DFT results

| crystal | space group | system | functional | remark | formation energy per atom [eV per atom] |
|---|---|---|---|---|---|
| UPdSn | No. 194 | - | PET-OMat-S (machine-learned potential) | - | -0.40 |
| V2Se3SH2 | R3m | - | rev-vdW-DF2 | - | -0.61 |
| CuTiN₂ | No. 62 | - | r2SCAN | - | -0.77 |
| Cr₅NiTe₈ | No. 10 | - | PBEsol | - | -0.13 |
| In₂PdAu₃Sn₃ | No. 156 | - | SevenNet-l3i5 (machine-learned potential) | - | -0.21 |
| Ta₂NiSi₃ | No. 69 | - | PBEsol | - | -0.27 |
| Mg3BeN2O | P4/mmm | - | LAK | - | -1.48 |
| Hf₃TeS₅ | No. 157 | - | HSE06+D3(BJ) | doubtful: it includes the strain energy of another functional's geometry | -1.69 |
| K₂BaCd₂S₄ | No. 12 | - | r2SCAN | - | -1.35 |
| KAgCl₃ | No. 167 | starting from the R-3c structure | PET-OMat-S (machine-learned potential) | - | -1.21 |
| NaAlS₂ | No. 160 | - | PET-MAD-S 1.6 (machine-learned potential) | - | -1.31 |
| Zr₂Pt₆B | No. 225 | - | PET-MAD-S 1.6 (machine-learned potential) | - | -0.87 |
| W3CrO12 | Cm | - | r2SCAN | - | -2.06 |
| Ba₂IrPdIn₄ | No. 38 | - | r2SCAN | - | -0.60 |
| CuMn2Al3 | P4/mmm | - | PBEsol | - | -0.24 |
| ZrVSe₄ | No. 10 | - | r²SCAN+rVV10 | - | -1.16 |